Simulation summary

| compound | symmetry | system | theory | remark | result |
|---|---|---|---|---|---|
| Cr3Si-type trimolybdenum silicide | - | neutral O at an interstitial site, simulation box of 32 atoms | PBEsol | - | average DOS within approximately ±0.4 eV of the Fermi level 0.471 states/eV per atom |
| ordered MgTe₀.₂₅S₀.₂₅Se₀.₅ | No. 10 | - | PBE+D3(BJ) | doubtful: it includes the strain energy of another functional's geometry | ΔE_mix vs. R-3m Mg₂SSe and R-3m Mg₂TeSe 38.64 meV atom⁻¹ |
| L12 Cu₃Au (111) | No. 221 | film thickness 6.6 Å | PBE | - | surface energy 1.14 J m⁻² |
| Cu | - | (111) film, about 8 Å thick, with Au for the outermost Cu | LDA | - | average DOS within approximately ±0.2 eV of the Fermi level 0.284 states/eV per atom |